Calculated properties

Within HSE06-D3(BJ)//r2SCAN+rVV10, the reaction SiCl4 → SiCl3* + Cl* on dried amorphous SiO2, with strained, exposed Si and 1.4 free OH per nm² (1.45 nm² cell) (remark: r2SCAN+rVV10 missed its lab check on barriers; one patch of a glass that a learned potential made; the slab has a lower form) is found to have an ETS − EIS, with the adsorbed state as initial state (IS) of 1.03 eV and a transition-state energy relative to the separated reactants of 0.32 eV.
Within r2SCAN+rVV10, the etch step I(g) → I (on the site's own Ge), with the surface's Ge-I parted (the first reaction of I• near the Ge-Si back bond of (*Si)GeI3) on H-terminated Si(111) with one H per top-layer Si atom (surface area of 1.15 nm² per cell) (remark: this method missed its lab check on barriers; a barrierless path may exist; another bond may react more easily; semilocal DFT tends to lower or remove radicals' barriers) is found to have a forward activation barrier starting from the adsorbed reactant of 0.79 eV and an Ea,rev of 0.81 eV.